compound & method & remark & 0 K thermochemical threshold energy [eV] \\
\hline
gas-phase dissociative ionization e⁻ + SiH2(nPr) → SiH(nPr)⁺ + H + 2 e⁻ & B2GP-PLYP-D3(BJ)//ωB97X-D3(BJ) & not checked against measurements & 10.64 \\